DFT results

* Ni(CH2CHCH)Cp adsorbed on Ni/Si-terminated NiSi(111): rev-vdW-DF2 net charge of the adsorbed species by Bader analysis -1.91 e, ΔWF on adsorption, 1.16 nm² per adsorbate -0.89 eV, highest adsorbate normal-mode frequency (harmonic approximation) 3137 cm⁻¹
* pyridine adsorbed on bare Si0.5Ge0.5(100), with buckled dimers (p(2×2)), molecularly adsorbed at 0.82 per nm²: r²SCAN+rVV10 (remark: one random arrangement of the alloy) net charge of the adsorbed species by Bader partitioning -0.11 e, adsorption-induced vacuum level shift -1.28 eV